DFT results

cubic GaAs, vacancy-Si pair (V_Ga–Si_Ga), charge 0, spin 1, about C1 symmetry, nucleus: Ga with 4 As at 2.45 to 2.47 Å, 2.45 Å from the atom with the most spin
functional: r2SCAN on HSE06 geometries
remark: the ground state is unsure; the isotropic part lacks core polarization; in a test radical the isotropic part was over 25% off the all-electron value
gallium-69 contact hyperfine constant: -23.0 MHz
axial hyperfine coupling constant b of ⁶⁹Ga (with A∥ = a + 2b): 2.23 MHz

wurtzite GaN [P63mc], Mn on Ga's site next to P on N's site, charge +1, spin 3/2, about Cs symmetry, nucleus: Ga with 4 N at 1.93 to 1.98 Å, 3.28 Å from the atom with the most spin, mean of 2 alike
functional: hybrid DFT (HSE06)
remark: the isotropic part lacks core polarization
gallium-69 contact hyperfine constant: 28.8 MHz
axial hyperfine coupling constant b of ⁶⁹Ga (with A∥ = a + 2b): 1.68 MHz

beta-Ga2O3, Li-In pair (Li_Ga–In_Ga), charge -1, spin 1/2, on the Ga site with 4 O at a mean 1.84 Å and the Ga site with 6 O at a mean 2.00 Å, about C1 symmetry, nucleus: Ga with 6 O at 1.92 to 2.07 Å, 1.98 Å from the atom with the most spin
functional: r2SCAN on HSE06 geometries
remark: the isotropic part lacks core polarization; in a test radical the isotropic part was over 25% off the all-electron value
gallium-69 contact hyperfine constant: -71.8 MHz
axial hyperfine coupling constant b of ⁶⁹Ga (with A∥ = a + 2b): -0.98 MHz

zinc-blende GaP [F-43m], N on P's site next to O on P's site, charge 0, spin 1/2, about Cs symmetry, nucleus: Ga with 1 N at 2.02 Å and 3 P at 2.38 to 2.40 Å, 3.35 Å from the atom with the most spin
functional: hybrid DFT (HSE06)
remark: the isotropic part lacks core polarization
gallium-69 contact hyperfine constant: 95.1 MHz
axial hyperfine coupling constant b of ⁶⁹Ga (with A∥ = a + 2b): 4.80 MHz

monoclinic ZrO2, Ga-Ga pair (Ga_Zr–Ga_Zr), charge -1, spin 1/2, about C1 symmetry, nucleus: Ga with 4 O at 1.91 to 1.94 Å, part of the defect, 2.61 Å from the atom with the most spin
functional: PBEsol on HSE06 geometries
remark: this charge is never the stable one; the isotropic part lacks core polarization
gallium-69 contact hyperfine constant: -37.6 MHz
axial hyperfine coupling constant b of ⁶⁹Ga (with A∥ = a + 2b): -0.58 MHz

low quartz (SiO2), S-Ga pair (S_O–Ga_Si), charge +2, spin 1/2, about C1 symmetry, nucleus: Ga with 4 O at 1.74 to 2.01 Å, part of the defect, 3.6 Å from the atom with the most spin
functional: hybrid DFT (HSE06)
remark: the isotropic part lacks core polarization
gallium-69 contact hyperfine constant: -3.66 MHz
axial hyperfine coupling constant b of ⁶⁹Ga (with A∥ = a + 2b): 0.54 MHz

bixbyite In2O3, Mo-Ga pair (Mo_In–Ga_In), charge +2, spin 1/2, on the In site with 6 O at a mean 2.19 Å and the In site with 6 O at a mean 2.19 Å, about C1 symmetry, nucleus: Ga with 5 O at 1.89 to 2.10 Å, part of the defect, 3.51 Å from the atom with the most spin
functional: DD-PBE0 on HSE06 geometries
remark: the isotropic part lacks core polarization
gallium-69 contact hyperfine constant: 13.1 MHz
axial hyperfine coupling constant b of ⁶⁹Ga (with A∥ = a + 2b): 0.55 MHz

InGaZnO4 [P2/m], W atom occupying an In lattice site (W_In), Ga and Zn ordered in rows, charge +1, spin 1, on the In site with 6 O at a mean 2.19 Å, about C2h symmetry, nucleus: Ga with 5 O at 1.86 to 2.16 Å, 3.61 Å from the atom with the most spin, mean of 2 alike
functional: PBEsol on HSE06 geometries
remark: sensitive to the k-mesh; rough, as it's sensitive to the k-mesh; the isotropic part lacks core polarization
gallium-69 contact hyperfine constant: 7.87 MHz
axial hyperfine coupling constant b of ⁶⁹Ga (with A∥ = a + 2b): 0.60 MHz